DFT results

| Crystal | Symmetry | System | Functional | Remark | Defect formation energy [eV] |
|---|---|---|---|---|---|
| Ba2Ca2PBiO | I4mm, tetragonal | neutral missing Ba atom (14-fold site), 35-atom cell, μi = μi(pure element) | vdW-DF2 | doubtful: it includes the strain energy of another functional's geometry | 3.13 |
| Ga3AlP3Sb | Pmm2, orthorhombic | neutral missing Ga atom (site 1 of 3), 32-atom cell, μi = μi(pure element) | MACE-MPA-0 (machine-learned potential) | - | 1.59 |
| CoAg3C6N6 | P-31m, trigonal | neutral missing Ag atom, 32-atom cell, μi = μi(pure element) | HSE06 hybrid DFT | doubtful: it includes the strain energy of another functional's geometry | 2.66 |
| Sr2ScSbO6 | C2/m, monoclinic | neutral missing O atom (4-fold site), 30-atom cell, μi = μi(pure element) | SCAN+rVV10 | doubtful: it includes the strain energy of another functional's geometry | 4.71 |
| GaAl2P2As | Cm, monoclinic | neutral Ga self-interstitial, 36-atom cell, μi = μi(pure element) | BLYP | doubtful: it includes the strain energy of another functional's geometry | 4.44 |
| Ti10CuSb5 (titanium copper antimonide) | C2, monoclinic | neutral missing Sb atom (next to 10 Ti), 32-atom cell, μi = μi(pure element) | DFT-LDA | doubtful: it includes the strain energy of another functional's geometry | 4.51 |
| Y5Ni2Bi | Fmmm | neutral Ni interstitial, 32-atom cell, from the pure elements | r2SCAN meta-GGA | - | 0.41 |
| RbScCr2O8 (rubidium scandium chromium oxide) | C2/m, monoclinic | neutral Cr self-interstitial, 36-atom cell, μi = μi(pure element) | r2SCAN meta-GGA | doubtful | -0.72 |
| Hf2PtSi2 (hafnium platinum silicide) | P4/mbm, tetragonal | neutral Pt on the Hf site, 40-atom cell, μi = μi(pure element) | DFT (PBEsol) | - | 1.73 |
| intermetallic ZrCu4Al8 | Immm, orthorhombic | neutral C at an interstitial site, 26-atom cell, μi = μi(pure element) | HSE06 hybrid DFT | doubtful: it includes the strain energy of another functional's geometry | 0.85 |
| intermetallic Hf4Ru5Zn | P4/mmm, tetragonal | neutral missing Ru atom (14-fold site), 40-atom cell, μi = μi(pure element) | optPBE-vdW | doubtful: it includes the strain energy of another functional's geometry | 2.65 |
| InGaPSb | Pmm2, orthorhombic | neutral In on the Sb site (next to 4 In), 32-atom cell, μi = μi(pure element) | MS1 | doubtful: it includes the strain energy of another functional's geometry | 0.77 |